Calculated properties

According to LAK on r²SCAN geometries, a Zn atom (bonded to 4 O at 1.94 to 2.08 Å) in amorphous phase of In-Ga-Zn-O with 2:1:3 cation stoichiometry (quenched, defect-free, sample ID 3) (remark: such values missed their lab check; a learned potential made the glass) has a ⁶⁷Zn C_Q of 19.5 MHz. At the PBEsol on HSE06 geometries level, the Si_Hf–Oᵢ pair in ordered Hf₀.₅Zr₀.₅O₂ (#7) (polar orthorhombic phase, Hf and Zr in alternate (001) planes, charge +1, spin 1/2, about C1 symmetry, nucleus: O with 1 Si at 1.88 Å, 1 Hf at 2.09 Å and 1 Zr at 2.19 Å, 2.43 Å from the atom with the most spin) (remark: this charge is never the stable one) shows a ¹⁷O Fermi contact term of -1.75 MHz, an axial component of the ¹⁷O hyperfine tensor, (A∥ − A_iso)/2 of -7.55 MHz, a ¹⁷O quadrupole coupling constant of -3.06 MHz and a net unpaired spin inside the atomic Voronoi polyhedron of 0.046 electrons. According to r²SCAN+rVV10//rev-vdW-DF2, the reaction HfF3* → HfF2* + F* on Si-terminated HfSi(210) (axes b < c < a) (remark: this method puts whole depositions too far uphill) has an energy of reaction with all species adsorbed separately of 0.85 eV. At the DFT-HSE06 level, Pd on Zr's site in monoclinic ZrO2 (P21/c) (charge -1, spin 1/2, about C1 symmetry, nucleus: O with 3 Zr at 2.09 to 2.20 Å and 1 Pd at 2.25 Å, 2.25 Å from the atom with the most spin) shows a smallest-magnitude principal value of the ¹⁷O hyperfine tensor of -56.9 MHz, a ¹⁷O principal hyperfine coupling constant (middle by magnitude) of -56.9 MHz, a ¹⁷O HFC principal value Aii (greatest in magnitude) of -106 MHz and a core spin-polarisation contribution to A_iso(¹⁷O) of 12.8 MHz. At the DFT-r2SCAN level, Co on Ti's site in rutile TiO2 (P42/mnm) (net spin 2 μB at charge +1 and 1 μB at charge 0) (remark: one charge is never the lowest (negative U); the same atoms are lower as another defect; one charge would lose its carrier to a band; depends on the cell's size; the host also self-traps holes; such energies were too low in their lab check) shows a vertical valence-band-to-defect transition energy, initial charge +1 of 0.57 eV. At the ωB97M-V//ωB97X-D3(BJ) level, the gas-phase dissociation ScEt2(OH)⁺ → ScEt2⁺ (rearranged) + OH (remark: not checked against measurements) shows a dissociation energy D_0 of 3.62 eV. At the G0W0@ωB97X-D3(BJ)//ωB97X-D3(BJ) level, gaseous RuBr(CO)4 (name: bromotetracarbonylruthenium) (remark: not checked against measurements) shows a BE of occupied level 19 (levels counted from the highest, degeneracies grouped) of 35.7 eV. According to r²SCAN+rVV10, O-covered InP(110) at a coverage of 12.2 O atoms/nm², starting from the clean surface (surface unit cell of 1.47 nm²) (remark: a rebuilt layer, which a real surface needn't reach; from a provisional projection) has a mean ICOHP in the starting surface of the indium–phosphorus back bonds that remain intact, surface In subsequently bonded to 1 added O of -4.41 eV and an avg. ICOHP (In–P back bonds, intact), after modification, surface In bound to 1 added O of -4.61 eV. At the HSE06 ΔSCF level, an O atom (bonded to 1 H at 0.97 Å and 2 In at 2.08 to 2.19 Å; bonded to the added H; 3.2 Å into the amorphous In2O3 from the interface) at an In vacancy with added 3 H (charge +2; 3.5 Å into the amorphous In2O3 from the interface) in a stack of amorphous HfO2 on amorphous In2O3 (remark: atoms' shifts narrowly missed their lab check; one small model of the interface; includes a wider rearrangement of the stack) shows an EB − ⟨EB⟩ for O 1s (average taken inside the amorphous In₂O₃ without the defect) of 1.27 eV. At the HSE06 ΔSCF on r²SCAN+rVV10 geometries level, a surface Hf atom (bonded to 3 O and 3 F, and to Br of the adsorbate; 2.7 Å below the adsorbate-free surface's top heavy atom) beside intact adsorbed HBr on amorphous HfO₂ with 6.7 F atoms/nm² (surface coverage 0.84 nm⁻²) (remark: its lab check passed, but had no case like this; one small patch, and a learned potential made the glass; the surface is metastable, as it has a lower form; its calibration, in a metal, may not carry over; at best metastable, as a reacted form is lower; a bond of the surface opens; less sure for a transition metal in a compound) shows a binding energy Eb of the hafnium 4f7/2 level with respect to the vacuum level of the surface without adsorbates (calibrated to one measured line) of 22.61 eV. At the level of a mean-field microkinetic model on r²SCAN+rVV10//rev-vdW-DF2 (worse than guessing on published processes), thermal atomic layer deposition of rhodium from [Rh(acac)(cod)] and H₂ on the Rh(211) surface (doses: 10 Pa for 2 s then 100 Pa for 10 s, with 5 s purges, acac: acetylacetonate, cod: 1,5-cyclooctadiene) (remark: this model missed its lab check; every site acts as a step edge in the model; the precursor already loosens a ligand as it lands; the model has no sink for the precursor's carbon, so any that stays limits growth; the slab's lower magnetic state isn't used; no growth of Rh, with solid C favoured; that may be false, as this functional puts deposition too far uphill) shows a net Rh growth per cycle at 100 °C of 0.00 atoms/nm². At the LAK on r²SCAN geometries level, an O atom (bonded to 3 Ga at 1.79 to 1.93 Å) in amorphous Ga2O3 (defect-free, quenched sample 7) (remark: such values missed their lab check; a learned potential made the glass; the sign means little, as η is near 1) shows a ¹⁷O quadrupole coupling constant (C_Q) of -4.36 MHz. At the r²SCAN molecular dynamics level, the oxygen recoil atom in disilicon dinitride oxide (Si₂N₂O) (sinoite phase, lattice parameters c < b < a, knock-on atom bound to 2 Si, supercell of 200 atoms at 0 K, launched with 22.6 eV in the [-0.39 1 -0.21] direction, 48° from head-on toward a bonded neighbour, N atom 2.6 Å ahead and 0.6 Å off the launch line, single run) shows a minimum O–Si distance reached in the cell of 1.34 angstrom and a Si–Si distance of closest approach in the simulation cell of 2.52 angstrom. At the DFT-PBEsol level, the band of the bend of OH bonded to Mo (the higher in wavenumber of 2 such; one mode per cell) at the reacting site after the step O-MoCl3(OH)* + H2O → O-MoCl2(OH)2* + HCl (earlier: MoCl5 binds at O-H and loses Cl as HCl, then H2O replaces the grafted group's Cl with OH, releasing HCl) on α-cristobalite SiO₂(101) slab bearing 4.9 single silanols (≡Si-OH) per square nanometer of surface (1.6 nm² supercell) (remark: not checked against measurements; the product may have lower forms) shows an out-of-plane IR intensity per cell of 1.6 km/mol. According to BEEF-vdW on rev-vdW-DF2 geometries, an ordered monolayer of the silanetriol C11H27NO3Si (O-H* + R-Si(OH)3 → O-Si(OH)2R* + H2O, R = 11-aminoundecyl) on β-Si₃N₄(0001) surface with 6.0 OH/nm² and 6.0 NH/nm² (1-molecule cell, 2 molecules/nm²) (remark: not checked against measurements; the silanes aren't cross-linked; the uncoated surface has a lower, rebuilt form) has an energy of reaction per attached molecule starting from the unfunctionalised substrate and the gas (negative if downhill) of -1.35 eV. At the RPBE level, silicon at the Σ19 (331)[1-10] symmetric tilt grain boundary in face-centered cubic aluminum (1 solute atom per 0.87 nm²) (remark: only its sign in r2SCAN was checked against measurements) shows a Δ(2γ_int) per solute atom in the Rice-Wang model, solute in the as-cleaved position (negative = embrittling) of 0.02 eV.